Calculated properties

r2SCAN predicts that K4O12PaTa3 (space group Im-3m) has an electron density-of-states effective mass of 2.5 mₑ, an effective density of states in the conduction band at 300 K of 1e+20 cm^-3, an energy offset of the second conduction band from the first of 0.00 eV, an effective hole mass of 3.6 mₑ, a hole DOS mass m_dh of 12 mₑ and an effective density of states in the valence band at 300 K of 1e+21 cm^-3. r2SCAN gives CuGeLa (space group I41md) a bare conduction-electron plasma energy E_p of 1.96 eV, a position of the lowest plasmon resonance of 13.60 eV, a solar-weighted absorptance of an optically thick sample of 51 %, a luminous transmittance of a 10 nm thick film of 32 %, a spectral width of the hyperbolic regime of 0.00 eV and an average imaginary part of the interband relative permittivity (800–2500 nm) of 29. r2SCAN predicts that BaF4Zn (space group I41/a) has an electron occupation of the 5p subshell per barium atom of 5.9, a VBM-referenced center of mass of the occupied Ba 5p partial DOS of -8.59 eV, an electron occupation of the 3d subshell per zinc atom of 9.9, a VBM-referenced center of mass of the occupied Zn 3d partial DOS of -2.47 eV, an electron occupation of the 2p subshell per fluorine atom of 5.8 and a VBM-referenced center of mass of the occupied F 2p partial DOS of -1.60 eV. r2SCAN gives the 193Ir Mössbauer spectrum of NbCrIr6 (space group P-6m2) a site-averaged isomer shift δ_IS (rel. to Ir metal) of 0.56 mm/s. r2SCAN predicts that F8HgSr2 (space group Immm) has a net magnetization of 0.0 μB/atom. HSE06 gives C4H12Si (space group Pnma) a calculated E_gap of 7.2 eV. r2SCAN gives LaO6TaTi (space group C2) a mean net atomic charge of La from Bader analysis of 2.29 e, a mean net atomic charge of Ti from Bader analysis of 2.33 e, a mean net atomic charge of Ta from Bader analysis of 2.99 e and a mean net atomic charge of O from Bader analysis of -1.27 e. r²SCAN+U gives Ni3O12Rh4Sr (space group Im-3) a density of states at the Fermi level of 0.36 per eV per atom. r2SCAN predicts that Hf2MgZr (space group P4mm) has a density of states at the Fermi level of 0.95 per eV per atom. r²SCAN+rVV10 predicts that AgBr8Ga2 (space group C2/m) has a splitting between the top valence band and the next same-spin band of 0.15 eV. r²SCAN+rVV10 shifted to the HSE06 gap predicts that Cs2S6Y2Zr (space group C2/m) has a zero-frequency electronic refractive index of 2.22, a high-frequency relative permittivity of 4.91, a real part of the complex refractive index at 589 nm of 2.35, a double refraction at long wavelengths of 0.122, a Δn at 589 nm of 0.168 and an Abbe number V_d of 11. r²SCAN+rVV10 gives Cd2PbAs2 (space group P-3m1) a CIE 1976 lightness of 80, a colour parameter a* of -3, a b* of -5 and a chroma in the CIE L*a*b* colour space of 6. r²SCAN shifted to the HSE06 gap predicts that GeO6Ti2 (space group P42/mnm) has a n_o(589 nm) of 2.32 and a refractive index along the c axis at 589 nm of 2.49. r²SCAN+rVV10 predicts that CdF12Sb2 (space group P-1) has an EFG tensor eigenvalue V_zz for Cd of 2.11 ×10²¹ V/m², an asymmetry parameter of the electric field gradient at Cd of 0.87, an EFG tensor eigenvalue V_zz for Sb of 4.36 ×10²¹ V/m², an asymmetry parameter of the electric field gradient at Sb of 0.22, a magnitude of e²qQ/h at the Sb site of 57.3 MHz and a Sb NQR frequency ν_NQR (highest line) of 17.0 MHz. r²SCAN+rVV10 gives AgBiSn2Te4 (space group P2/m) an orbital-resolved DOS at E_F for Ag 4d (eV⁻¹ per Ag atom) of 0.023, an orbital-resolved DOS at E_F for Bi 6s (eV⁻¹ per Bi atom) of 0.002, an orbital-resolved DOS at E_F for Bi 6p (eV⁻¹ per Bi atom) of 0.20, an orbital-resolved DOS at E_F for Sn 5s (eV⁻¹ per Sn atom) of 0.049, an orbital-resolved DOS at E_F for Sn 5p (eV⁻¹ per Sn atom) of 0.088 and an orbital-resolved DOS at E_F for Te 5s (eV⁻¹ per Te atom) of 0.010. r2SCAN gives InSb2Zr2 (space group P4/mbm) an ε′(633 nm) of 8.1 and an ε_2 at 633 nm of 21.